Calculated properties

La2CrFeB8 in Amm2
functional: HSE
magnetic moment: 0.17 μB/atom

RhNiCu2 in R-3m, (11-20) surface, 3.9 Å film
functional: HSE
magnetic moment: 0.39 μB/atom

TaTi3Cu6Ga2 in Cm
functional: HSE
magnetic moment: 0.46 μB/atom

Ti5FeN6 in C2/m, (010) slab, film 4.5 angstroms in thickness
functional: r²SCAN
remark: not the ground state
magnetic moment: 0.28 μB/atom

CoPd, (10-10)-oriented film, film thickness ~9 Å, {211}-oriented with respect to the parent cubic axes
functional: r²SCAN
magnetic moment: 1.12 μB/atom

CmAs, (001)-oriented film, roughly 12 Å in thickness, yttrium in place of the outermost curium
functional: TM
magnetic moment: 1.75 μB/atom

BaSrOsRhO6 in R3
functional: HSE
magnetic moment: 0.30 μB/atom

FeSb2 in Pnnm, (010) surface, 16.1 Å film
functional: r2SCAN+rVV10
magnetic moment: 0.46 μB/atom

TaMnRuGa in F-43m
functional: GGA-PBEsol
magnetic moment: 0.22 μB/atom

RhCo3Ag2 in P1
functional: HSE
magnetic moment: 1.18 μB/atom

MnOF2 in P2_1/c
functional: GGA-PBEsol
magnetic moment: 1.00 μB/atom

HfScMn4Al8 in P4/mmm
functional: r²SCAN
magnetic moment: 0.67 μB/atom

KMnF4 in P21/c
functional: HSE
magnetic moment: 0.67 μB/atom

FeCoNi2 in P-3m1, (11-20) surface, 3.7 Å film
functional: r2SCAN+rVV10
magnetic moment: 1.66 μB/atom

Sr2FeNbO6 in P2_1/c, (010) slab, film 5.6 angstroms in thickness
functional: HSE
remark: not the ground state
magnetic moment: 0.50 μB/atom

melilite-type Be2Nd2SiO7, (100) slab, film 3.7 angstroms in thickness
functional: HISS
magnetic moment: 0.50 μB/atom

GdCuIn in P-62m, (10-10) slab, film 12.8 angstroms in thickness
functional: GGA-PBEsol
magnetic moment: 2.43 μB/atom

Mn3Fe9CoNi2 in Cm
functional: HSEsol
magnetic moment: 2.58 μB/atom

Fe5GaAl4 in P4/mmm, (101) surface, 8.4 Å film
functional: GGA-PBEsol
magnetic moment: 0.56 μB/atom

B1 PuSb, (001) slab, film 15.4 angstroms in thickness
functional: GGA-PBEsol
magnetic moment: 2.51 μB/atom

PbFe2HfO6 in Pmn2_1, (010) slab, film 11.1 angstroms in thickness
functional: MS-B86bl
remark: not the ground state
magnetic moment: 1.00 μB/atom

K2MnCl4Br2 in I4/mmm, (101) surface, 11.3 Å film
functional: vdW-DF-C09
magnetic moment: 0.33 μB/atom

VPtS4 in C2/m
functional: HSE06+D3(BJ)
magnetic moment: 0.17 μB/atom

Zr6FeCo5 in Cmmm, (010) slab, film 20.0 angstroms in thickness
functional: r²SCAN
magnetic moment: 0.35 μB/atom